Indium incorporated on the tin sublattice (InSn) in K2TaSnO6 (Fm-3m) (sublattice concentration 1/4) was studied in OFR2 (remark: doubtful: it includes the strain energy of another functional's geometry), where its substitutional energy equals 2.25 eV.
Within PET-OMat-S (machine-learned potential), zinc incorporated on the aluminum sublattice (ZnAl) in ordered In0.75Al0.25As0.25Sb0.75 (Amm2) (sublattice concentration 1/4) is found to have a substitutional energy of 0.36 eV.